Computed values

Q: What does rigid-ion Morse (force field) give for BaSr2O3 (Immm) (remark: without LO-TO splitting)?
A: The ω_max(Γ) is 410 cm⁻¹.

Q: What does GGA-PBEsol give for ordered W0.5Mo0.5Pd2 (P4/mmm) (remark: without LO-TO splitting)?
A: The ω_max(Γ) is 237 cm⁻¹.

Task: estimate the GGA-PBEsol result for NiMoB2 (Pnma) (remark: without LO-TO splitting).
Answer: ω_max(Γ) 895 cm⁻¹

Q: What does PET-MAD-S 1.6 (machine-learned potential) give for SnZn2As3 (Cc) (remark: without LO-TO splitting)?
A: The ω_max(Γ) is 231 cm⁻¹.

Q: What does GGA-PBEsol give for Ni5Zn2As (I4/mmm) (remark: without LO-TO splitting)?
A: The ω_max(Γ) is 268 cm⁻¹.

Q: What does GGA-PBEsol give for AgMgRbTe2 (I-4m2) (remark: without LO-TO splitting)?
A: The ω_max(Γ) is 254 cm⁻¹.

Task: estimate the PET-OMat-S (machine-learned potential) result for ordered In0.75Ga0.25P0.75Sb0.25 (Amm2) (remark: without LO-TO splitting).
Answer: ω_max(Γ) 306 cm⁻¹

Q: What does PET-MAD-S 1.6 (machine-learned potential) give for ordered Cd0.6Zn0.4Se0.2Te0.8 (Imm2) (remark: without LO-TO splitting)?
A: The ω_max(Γ) is 196 cm⁻¹.

Q: What does GGA-PBEsol give for Ag8Ge (I4/mmm) (remark: without LO-TO splitting)?
A: The ω_max(Γ) is 154 cm⁻¹.

Task: estimate the MACE-MPA-0 (machine-learned potential) result for Ta5Ru6Pt (Immm) (remark: without LO-TO splitting).
Answer: ω_max(Γ) 226 cm⁻¹

Task: estimate the Stillinger-Weber (force field) result for Hg3Zn2Te5 (Imm2) (remark: without LO-TO splitting).
Answer: ω_max(Γ) 259 cm⁻¹

Task: estimate the GGA-PBEsol result for Fe5Al6 (Immm) (remark: without LO-TO splitting).
Answer: ω_max(Γ) 431 cm⁻¹